Computed values

| compound | space group | theory | result |
|---|---|---|---|
| PdRhMnGe | I-4m2, tetragonal | r²SCAN | volume per atom 14.2 Å³/atom |
| W3ZrRb2O12 | R-3m, rhombohedral | r²SCAN | in-plane (ab) hole effective mass 4.7 m_0; effective mass of holes in the c direction 1.6 m_0 |
| In4CuCa5 | P4/mmm, tetragonal | r²SCAN | interband contribution to ε2 at 0.5 eV 46; interband contribution to ε2 at 0.75 eV 21; interband contribution to ε2 at 1 eV 13; interband contribution to ε2 at 1.25 eV 13; interband contribution to ε2 at 1.5 eV 14; interband contribution to ε2 at 2 eV 9.7 |
| Zr2IrGa2 | P4/mnc | r²SCAN | zirconium electric field gradient (Vzz) -7.46 ×10²¹ V/m²; (Vxx − Vyy)/Vzz at the Zr site 0.30; magnitude of the Zr quadrupole coupling constant 31.8 MHz; frequency of the uppermost Zr NQR line 9.36 MHz; gallium electric field gradient (Vzz) 1.96 ×10²¹ V/m²; (Vxx − Vyy)/Vzz at the Ga site 0.41 |
| SmSrKBr6 | P-31c, trigonal | r2SCAN+rVV10 | conduction-band density-of-states effective mass 6.9 m_0; conduction-band effective DOS at 300 K 4.5e+20 cm⁻³; E_CB2 − E_CB1 0.00 eV; effective mass of a hole (m*h) 2.9 m_0; effective hole mass for density of states calculations 4.5 m_0; Nv at 300 K 2.4e+20 cm⁻³ |
| Nb2CuTe4 | Pm, monoclinic | r²SCAN | Te 5p orbital occupancy per atom 4.3; centre of gravity of the occupied Te 5p states with respect to the Fermi energy -3.12 eV |
| InK2RbCl4 | P2/m, monoclinic | r2SCAN+rVV10 | E_hull 53 meV atom⁻¹; cohesive energy Ec 3.26 eV/atom; crystallographic density Dx 2.74 g/cm³ |
| Ga2FeCl8 | C2/c, monoclinic | r2SCAN+U+rVV10 shifted to the HSE06 gap | lowest photon energy with direct absorption coefficient α_dir ≥ 1 μm⁻¹ 4.74 eV; calculated E_onset − Eg 0.83 eV; lowest photon energy with direct absorption coefficient α_dir ≥ 10 μm⁻¹ 5.41 eV; direct contribution to the absorption coefficient at 589 nm 0.00 per μm; theoretical maximum power conversion efficiency of a 0.5 μm thick solar cell from direct absorption 0.0 % |